First-principles data

YbNi₄P₂ (ytterbium nickel phosphide) (P4₂/mnm)
functional: DFT-r2SCAN
mass per unit volume: 8.89 g/cc
signed distance to the hull of all other phases (positive above): 0 meV per atom
cohesive energy Ec: 4.73 eV per atom
DOS at EF: 0.82 per eV per atom

K₃B₅PO₁₃H₂ (P2/c)
functional: DFT-r2SCAN
mass per unit volume: 2.31 g/cc
signed distance to the hull of all other phases (positive above): 31 meV per atom
cohesive energy Ec: 5.56 eV per atom
DOS at EF: 0.04 per eV per atom

CaSi₄O₉ (P6̄c2)
functional: DFT-r2SCAN
mass per unit volume: 3.03 g/cc
signed distance to the hull of all other phases (positive above): 82 meV per atom
cohesive energy Ec: 6.31 eV per atom

In2BiTe (I41/amd)
functional: r2SCAN+rVV10
mass per unit volume: 7.90 g/cc
signed distance to the hull of all other phases (positive above): 28 meV per atom
cohesive energy Ec: 2.80 eV per atom
DOS at EF: 0.29 per eV per atom

In₂SeS₂ (I4₁md)
functional: r2SCAN+rVV10
mass per unit volume: 4.10 g/cc
signed distance to the hull of all other phases (positive above): 70 meV per atom
cohesive energy Ec: 3.50 eV per atom

WFeP (tungsten iron phosphide) (Pnma)
functional: DFT-r2SCAN
mass per unit volume: 12.60 g/cc
signed distance to the hull of all other phases (positive above): 24 meV per atom
cohesive energy Ec: 5.62 eV per atom
DOS at EF: 0.43 per eV per atom

Mg₂CdSe₃ (magnesium cadmium selenide) (Cc)
functional: r2SCAN+rVV10
mass per unit volume: 4.12 g/cc
signed distance to the hull of all other phases (positive above): 17 meV per atom
cohesive energy Ec: 3.39 eV per atom

AgLiSiF₆ (P3̄1c)
functional: r2SCAN+rVV10
mass per unit volume: 3.93 g/cc
signed distance to the hull of all other phases (positive above): 21 meV per atom
cohesive energy Ec: 4.59 eV per atom

Cs2Pb2Te3 (I213)
functional: r2SCAN+rVV10
mass per unit volume: 4.69 g/cc
signed distance to the hull of all other phases (positive above): 128 meV per atom
cohesive energy Ec: 2.89 eV per atom

AgZnAl (Amm2)
functional: DFT-r2SCAN
mass per unit volume: 7.08 g/cc
signed distance to the hull of all other phases (positive above): 37 meV per atom
cohesive energy Ec: 2.65 eV per atom
DOS at EF: 0.16 per eV per atom

Na₃ErBr₆ (sodium erbium bromide) (P2₁/c)
functional: r2SCAN+rVV10
mass per unit volume: 4.20 g/cc
signed distance to the hull of all other phases (positive above): 7 meV per atom

Pb₄Sn₁₁TaTe₁₆ (lead tin tantalum telluride) (Cm)
functional: r2SCAN+rVV10
mass per unit volume: 7.04 g/cc
signed distance to the hull of all other phases (positive above): 83 meV per atom
cohesive energy Ec: 3.35 eV per atom
DOS at EF: 0.04 per eV per atom

Ni₅Ge₂ (nickel germanide) (P6₃cm)
functional: DFT-r2SCAN
mass per unit volume: 9.06 g/cc
signed distance to the hull of all other phases (positive above): 15 meV per atom
cohesive energy Ec: 4.67 eV per atom
DOS at EF: 0.59 per eV per atom

ZnAs₂ (zinc arsenide) (P4₃2₁2)
functional: DFT-r2SCAN
mass per unit volume: 5.11 g/cc
signed distance to the hull of all other phases (positive above): -87 meV per atom
cohesive energy Ec: 2.62 eV per atom
experimental value: ZnAs2 (orthorhombic): density = 5.08 g/cm³

BaLa₂₃Al₇₂ intermetallic (P6̄m2), no spin
functional: DFT-r2SCAN
mass per unit volume: 4.04 g/cc
cohesive energy Ec: 4.12 eV per atom
DOS at EF: 0.348 per eV per atom

K2Ta15O32 (R-3)
functional: DFT-r2SCAN
mass per unit volume: 8.72 g/cc
signed distance to the hull of all other phases (positive above): -3 meV per atom
cohesive energy Ec: 7.25 eV per atom
DOS at EF: 0.18 per eV per atom